PBEsol + Boltzmann transport with a constant mean free path run on B2 LaZn, r2SCAN-relaxed structure (remark: the same calculation in r2SCAN missed its lab check; the lattice has imaginary phonons at 295 K in one or more functionals) finished: Hall carrier concentration n_H at 295 K (from the magnitude of the mean R_H) = 6.30 ×10²² cm⁻³, Hall mobility per nanometre of carrier mean free path (T = 295 K) = 0.866 cm2/V·s
r2SCAN+rVV10 on rescaled rev-vdW-DF2 geometries run on Si-terminated C54-TiSi2(111) with one Ti atom 1.8 Å below the surface replaced by Mg, crystal axes a, b, c in order of increasing length (remark: the same calculation in rev-vdW-DF2 missed its lab check on pure metals; the clean surface is partly reconstructed) finished: formation energy of substitutional Mg on the Ti site (referenced to the elemental solids) = 2.03 eV, segregation energy E_seg with respect to the same type of site at a depth of 4.7 Å (negative if this site is favoured) = -0.93 eV
RPBE on r2SCAN geometries run on initially bare Si(100), with buckled dimers (p(2×2)), after adding 10.2 Cl per nm², one impact of a neutral 25 eV Ar atom, incident along the normal, on a line that passes 1.55 Å from Cl 0.7 Å below the top and 1.81 Å from Cl 1.9 Å below the top, slab at 0 K, at the moment of the greatest force on the projectile (remark: not checked against measurements; one trajectory, not a mean) finished: E_pot − E_pot(slab at rest, projectile at ∞) = 7.57 eV
LAK run on tetragonal BaPd2Sb2 (barium palladium antimonide) (P4/nmm), r2SCAN-relaxed structure finished: areal ballistic conductance for transport normal to the (001) plane = 0.180 ×10¹⁵ S/m², areal ballistic conductance for transport normal to the (100) plane = 0.529 ×10¹⁵ S/m², areal ballistic conductance for transport normal to the (110) plane = 0.526 ×10¹⁵ S/m², areal ballistic conductance for transport normal to the (101) plane = 0.494 ×10¹⁵ S/m², areal ballistic conductance for transport normal to the (111) plane = 0.505 ×10¹⁵ S/m²
r2SCAN+rVV10 run on one Bi atom on free-standing graphene with a four-atom hole (one C and its three neighbours), where it lands finished: net atomic charge of Bi from Bader analysis = 0.93 e, Hirshfeld spin population of Bi, N↑ − N↓ = 0.12 μB, N↑ − N↓ = 0 μB, nearest-neighbour Bi–C distance = 2.16 Å
PBE0-D3(BJ)//ωB97X-D3(BJ) run on the gas-phase dissociative electron attachment e⁻ + Cu(OEt) → Cu⁻ + OEt (remark: not checked against measurements; a structure keeps a stray imaginary mode) finished: thermochemical threshold at 0 K = 1.17 eV
RPBE on rescaled r2SCAN geometries run on cubic Rh (elemental rhodium) (Fm-3m), suspended (110)-oriented film, 1.21 nm in thickness,, 9-layer slab (remark: not checked against measurements) finished: E − E_bulk per atom at 0 K = 0.310 eV atom⁻¹, excess energy normalized by the nominal surface area at 0 K = 2.13 J/m^2
CCSD(T)//ωB97X-D3(BJ) run on gas-phase dissociation Si(O)MeF → Si(O)Me + F (remark: not checked against measurements) finished: ΔE_diss(0 K) = 6.45 eV
r²SCAN run on near-interface O vacancy in SiO2/4H-SiC(1-100), site in the amorphous SiO2 film, 3.2 Å off interface 2, CN = 2 (Si) (remark: one site in one model; one charge is only metastable; not converged with the cell's size; the same calculation in HSE06 missed its lab check) finished: trap energy E_T − E_V for the +2/0 transition, with E_V of 4H-SiC = -0.36 eV
PBEsol at r2SCAN's lattice run on bixbyite diindium trioxide (Ia-3), pair made of substitutional zirconium on the indium site and a native oxygen interstitial, charge +1, C1 symmetry, local vibrational mode: the highest of 2, mainly a stretch of O-O (remark: its lab check passed, but had no case like this) finished: ω_harm = 913 cm-1
r2SCAN+rVV10 run on adsorbed K atom (K_ad) on free-standing monolayer 1T-PtS2 (remark: not checked against measurements) finished: neutral defect formation energy referenced to bcc K = -1.44 eV
r²SCAN run on hcp hafnium metal finished: a = 3.199 Å, unit-cell parameter c = 5.046 Å; vs measured: a = 3.206, c = 5.087 Å (α, hcp, 298 K)
DD-r2SCAN run on monoclinic InGaZnO4 (indium gallium zinc oxide) (P2/m), pair made of substitutional lithium on the zinc site and substitutional tin on the indium site, cations ordered, energetically most favourable configuration at each charge (remark: the pair may not be bound; not checked against measurements) finished: relaxation volume for q = +2, E_F at the VBM = 3.7 Å3, relaxation volume at charge +2, Fermi level at the bottom of the conduction band = 11.1 Å3
r2SCAN+rVV10 run on vacancy-compensated Ba-doped Pca2₁ ZrO2, Ba on 3.12% of cation sites and vacancies on 1.56% of O sites, σ = 0, single SQS configuration, Zr31BaO63 finished: effective coordination number (ECN) of Ba = 7.0, average bond length l_av of Ba = 2.599 Å, effective coordination number (ECN) of Zr = 6.6, average bond length l_av of Zr = 2.143 Å, effective coordination number (ECN) of O = 3.3, average bond length l_av of O = 2.143 Å
LC-ωPBE-D3(BJ)/SMD//B3LYP-D4 run on aqueous cleavage of the Si-N bond of Si(NH2)3-NH2 (a cluster model of silicon nitride) by acetic acid, with 3 extra explicit water molecules and 1 M etchant, via an associative route (remark: this method missed its lab check) finished: free energy of the pre-reaction complex with respect to the isolated reactants at 25 °C = 0.3 kJ mol⁻¹, ΔG of TS1 for Si-O bond formation at 25 °C with respect to the separate reactants = 20.4 kJ mol⁻¹, ΔG of the adduct intermediate with respect to the separate reactants at 25 °C = -15.9 kJ mol⁻¹, ΔG of TS2 vs. separated reactants (Si–N cleavage, 25 °C) = 6.9 kJ mol⁻¹, G(product complex) − G(separated reactants) at 25 °C = -62.6 kJ mol⁻¹
ωB97M-V//ωB97X-D3(BJ) run on gaseous MoCpMe2⁻, triplet, anion of: (cyclopentadienyl)dimethylmolybdenum (remark: a ground state's spin is unsure) finished: ΔE_elec (quintet − triplet) = 0.14 eV
r²SCAN run on amorphous oxide of In and Ga in the atomic ratio 3:1, O atom (bonded to 4 In; 3.18 Å from the defect) at an O vacancy (charge +2; the missing O was bonded to 4 In; nearest metals In at 2.3 Å, In at 2.3 Å, In at 2.5 Å, In at 3.0 Å and In at 3.2 Å) (remark: not checked against measurements; a learned potential made the glass; includes a lasting rearrangement of the glass; without the cell's charged background, about 0.2 eV higher per unit of positive charge; with the core hole its sign may differ) finished: O 1s XPS binding energy shift (initial-state approximation) referenced to the mean of all O sites in the defect-free film = 0.24 eV, initial-state chemical shift of the O 1s XPS binding energy from the same atom's defect-free value = 0.20 eV
PBEsol + defect scattering theory run on cubic RuAl (ruthenium monoaluminide) (Pm-3m), oxygen interstitial (remark: not checked against measurements) finished: dρ_0/dc (c → 0) = 4.49 μΩ cm per at.%
PBE0-D3(BJ) on r2SCAN+rVV10 geometries run on Si27C18O45H54 model of porous organosilicate glass (SiCOH) with two methyls for every three silicon atoms, reaction Si-CH3 + H2O → Si-OH + CH4 of one molecule with one Si-CH3 bond, at the bond with the lowest TS energy found (remark: barely checked against measurements; the glass is a bond-switching model; probably about 0.2 eV too low, to judge by coupled cluster on molecules) finished: activation energy relative to the molecule's lowest-energy state next to the bond = 2.00 eV
r²SCAN run on diamond-cubic germanium, pair made of a substitutional arsenic dopant and a substitutional phosphorus dopant, lowest-energy configuration for each charge state (remark: the pair may not be bound) finished: minimum eigenvalue of the elastic dipole tensor P(q = +1), electron chemical potential at the VBM (positive for a defect that expands the host) = -1.9 eV, intermediate principal component of the defect elastic dipole in charge state +1, Fermi energy at the valence-band maximum, positive for a defect that expands the host = -1.9 eV, highest elastic dipole principal value for the defect with charge +1, Fermi level at the top of the valence band (expansion positive) = 7.4 eV
r²SCAN run on SiO2 on Si0.75Ge0.25(001) strained to Si, Si dangling bond (backed by two Si and one Ge, a model of the Pb1 centre) near the interface, 1.0 Å into the Si0.75Ge0.25 from interface 1, total charge 0, reaction: Si• + HCl → Si-Cl + H (remark: one path at one site in one model; not checked against measurements) finished: ΔE_IS vs. DB⁰ + HCl(g) = -0.02 eV, energy of the final state with respect to the neutral dangling bond plus free HCl = 1.31 eV, reaction energy for infinitely separated reactants and products = 1.40 eV
HSE06 on r2SCAN+rVV10 geometries run on antipolar orthorhombic (Pbca) Hf0.5Zr0.5O2 doped with 12.5 cat.% Sb, charge-compensated by oxygen vacancies on 3.12% of the O sites, σ = 0, single SQS configuration, Hf14Zr14Sb4O62 (remark: not checked against measurements) finished: offset of the highest occupied level from that of the polar Pca2_1 phase, aligned at the anions = 0.16 eV, conduction band minimum relative to that of the polar Pca21 phase (aligned at the anions) = -0.04 eV
rev-vdW-DF2//r2SCAN+rVV10 run on (101) surface of α-cristobalite SiO2 with 4.9 Q³ silanols per nm², reaction O-Zr(C5H5)(NMe2)2* + NH2 → O-Zr(C5H5)(NMe2)(NMeCH2)* + NH3 (hydrogen abstraction by a radical; following O-H* + ZrCp(NMe2)3 → O-Zr(C5H5)(NMe2)2* + HNMe2; the grafted Zr is bonded to one O of the surface), calculated in a cell of 1.63 square nanometers (remark: not checked against measurements; depends by tenths of an eV on whether the radical is hydrogen-bonded; depends on whether the radical takes a hydrogen bond) finished: barrier height ΔE‡ referenced to the adsorbed reactant state = -0.06 eV, saddle-point energy relative to the reactant asymptote = -0.33 eV, transition-state energy relative to the adsorbed products = 1.28 eV, overall activation energy (maximum energy increase from any state to any later state, including desorption) = 0.65 eV
HSE run on B-Ta2O5 (C2/c), interstitial Pt, with the pure elements as reservoirs (remark: not converged with the cell's size; a lower state may be missing; an unsure finite-size correction; a hybrid suits this metal reservoir poorly; not checked against measurements) finished: charge-state +6 formation energy (E_F at the VB maximum) = -8.15 eV